DFT results

formula  system  method  remark  A_iso(¹⁷O) [MHz]  principal ¹⁷O hyperfine coupling constant of smallest magnitude [MHz]  ¹⁷O hyperfine coupling Ayy (intermediate-magnitude principal value) [MHz]  largest-magnitude principal component of the oxygen-17 hyperfine interaction [MHz]
non-crystalline InGaZnO4 formed by cooling at 270 kelvin per picosecond  O atom (neighbours Ga at 1.94 Å (which has 4 O), Zn at 2.03 Å (5 O), Ga at 2.04 Å (5 O), Zn at 2.07 Å (4 O); 2.33 Å from the defect) at interstitial H (charge 0; as H on metal; nearest metals Zn at 1.7 Å, In at 2.1 Å, Ga at 2.7 Å, Zn at 2.8 Å and Ga at 3.0 Å)  HSE06 on r2SCAN geometries  a learned potential made the glass; the structure isn't a minimum in HSE06; this form is never the stable one in HSE06  -29.0  -6.4  -6.5  -74.2
In-Ga-Zn oxide (amorphous, 2:3:1 metal atomic ratio)  O atom (neighbours Zn at 1.85 Å (which has 3 O), In at 2.06 Å (4 O), In at 2.10 Å (6 O); 3.24 Å from the defect) at an O vacancy holding one H (charge 0; as H on metal; the missing O was bonded to 1 In and 2 Ga; nearest metals In at 2.0 Å, Zn at 2.2 Å, In at 3.1 Å, Ga at 3.2 Å and Ga at 3.2 Å)  r2SCAN  not checked against measurements; a learned potential made the glass; this form is never the stable one in HSE06  -64.2  -54.1  -54.4  -84.1
amorphous gallium zinc oxide with an atomic Ga:Zn ratio of 1:2  O atom (neighbours Zn at 1.95 Å (which has 4 O), Zn at 1.96 Å (4 O), Zn at 1.97 Å (5 O), Zn at 2.08 Å (5 O); 2.37 Å from the defect) at interstitial H (charge 0; as H on metal; nearest metals Zn at 1.9 Å, Zn at 1.9 Å, Zn at 2.8 Å, Ga at 2.9 Å and Ga at 3.4 Å)  LAK on r2SCAN geometries  a learned potential made the glass; the structure isn't a minimum in HSE06; this form is never the stable one in HSE06  -61.0  -31.0  -31.0  -122
In-Ga-Zn oxide (amorphous, 1:1:4 metal atomic ratio)  O atom (neighbours Zn at 1.94 Å (which has 3 O), Zn at 1.95 Å (4 O), In at 2.07 Å (6 O), Zn at 2.17 Å (5 O); 3.28 Å from the defect) at an O vacancy (charge +1; the missing O was bonded to 4 Zn; nearest metals Zn at 1.8 Å, Zn at 1.9 Å, Zn at 2.0 Å, Zn at 3.0 Å and Zn at 3.3 Å)  LAK on r2SCAN geometries  not checked against measurements; a learned potential made the glass; it may ionize in a larger cell; this form is never the stable one in HSE06  -51.3  -45.1  -45.5  -63.3
amorphous In-Ga-Zn oxide (In:Ga:Zn = 3:1:2)  O atom (neighbours Ga at 1.80 Å (which has 3 O), Zn at 1.98 Å (4 O), In at 2.13 Å (6 O); 2.23 Å from the defect) at an O vacancy (charge +1; the missing O was bonded to 2 In and 1 Ga; nearest metals Ga at 1.7 Å, In at 2.2 Å, In at 2.4 Å, Ga at 3.2 Å and Zn at 3.4 Å)  r2SCAN  not checked against measurements; a learned potential made the glass; it may ionize in a larger cell; this form is never the stable one in HSE06  -39.2  -28.2  -28.3  -61.1
amorphous In-Ga oxide (In:Ga = 1:5)  O atom (neighbours Ga at 1.82 Å (which has 4 O), Ga at 2.04 Å (4 O), Ga at 2.05 Å (4 O); 1.6 Å from the defect) at an O vacancy (charge +1; the missing O was bonded to 3 Ga; nearest metals Ga at 1.5 Å, Ga at 1.9 Å, Ga at 2.1 Å, Ga at 3.2 Å and Ga at 3.5 Å)  LAK on r2SCAN geometries  not checked against measurements; a learned potential made the glass; this form is never the stable one in HSE06  -140  -125  -126  -170
amorphous indium zinc oxide with an atomic In:Zn ratio of 1:5  O atom (neighbours Zn at 1.99 Å (which has 3 O), Zn at 2.12 Å (5 O), Zn at 2.15 Å (4 O), Zn at 2.21 Å (4 O), In at 2.25 Å (6 O); 2.54 Å from the defect) at an O vacancy (charge +1; the missing O was bonded to 4 Zn; nearest metals Zn at 1.8 Å, Zn at 1.9 Å, Zn at 2.0 Å, Zn at 2.5 Å and Zn at 3.2 Å)  LAK on r2SCAN geometries  not checked against measurements; a learned potential made the glass; this form is never the stable one in HSE06  -25.3  -18.0  -18.3  -39.6
amorphous Ga-Zn oxide (Ga:Zn = 1:5)  O atom (neighbours Zn at 1.94 Å (which has 4 O), Ga at 1.94 Å (5 O), Zn at 1.95 Å (3 O), Zn at 2.04 Å (5 O); 4.56 Å from the defect) at an O vacancy holding one H (charge 0; as H on metal; the missing O was bonded to 1 Ga and 2 Zn; nearest metals Ga at 1.6 Å, Zn at 2.1 Å, Zn at 2.9 Å, Zn at 3.1 Å and Zn at 3.5 Å)  LAK on r2SCAN geometries  not checked against measurements; a learned potential made the glass; this form is never the stable one in HSE06  -26.8  -18.7  -18.8  -43.0
amorphous Ga2O3  O atom (neighbours Ga at 1.85 Å (which has 4 O), Ga at 1.89 Å (5 O), Ga at 1.91 Å (3 O); 3.06 Å from the defect) at an O vacancy (charge +1; the missing O was bonded to 3 Ga; nearest metals Ga at 1.8 Å, Ga at 2.1 Å, Ga at 3.0 Å, Ga at 3.2 Å and Ga at 3.3 Å)  LAK on r2SCAN geometries  not checked against measurements; a learned potential made the glass; this form is never the stable one in HSE06  -67.4  -53.7  -54.0  -94.5
In-Ga-Zn oxide (amorphous, 2:1:2 metal atomic ratio)  O atom (neighbours Zn at 2.03 Å (which has 4 O), In at 2.18 Å (5 O), In at 2.19 Å (5 O), In at 2.21 Å (5 O); 2.37 Å from the defect) at an O vacancy holding two H (charge +1; as two H on metals; the missing O was bonded to 3 In and 1 Zn; nearest metals In at 2.0 Å, Zn at 2.1 Å, In at 2.3 Å, In at 2.5 Å and Zn at 3.6 Å)  LAK on r2SCAN geometries  a learned potential made the glass; the structure isn't a minimum in HSE06; this form is never the stable one in HSE06  -26.9  -12.8  -13.0  -54.7
amorphous Ga-Zn oxide (Ga:Zn = 5:1)  O atom (neighbours Ga at 1.90 Å (which has 6 O), Ga at 1.93 Å (5 O), Ga at 2.10 Å (6 O), Zn at 2.13 Å (4 O); 2.58 Å from the defect) at interstitial H (charge 0; as H on metal; nearest metals Zn at 1.8 Å, Zn at 2.3 Å, Ga at 2.5 Å, Ga at 2.9 Å and Ga at 3.1 Å)  LAK on r2SCAN geometries  a learned potential made the glass; this form is never the stable one in HSE06  -20.1  -9.0  -9.3  -42.1
amorphous indium gallium oxide with an atomic In:Ga ratio of 3:1  O atom (neighbours Ga at 1.89 Å (which has 3 O), In at 2.17 Å (5 O), In at 2.24 Å (6 O), In at 2.26 Å (6 O); 2.8 Å from the defect) at an O vacancy (charge +1; the missing O was bonded to 2 In and 2 Ga; nearest metals Ga at 1.8 Å, Ga at 2.2 Å, In at 2.5 Å, In at 2.6 Å and In at 3.6 Å)  LAK on r2SCAN geometries  not checked against measurements; a learned potential made the glass; it may ionize in a larger cell; this form is never the stable one in HSE06  -57.7  -49.9  -50.0  -73.3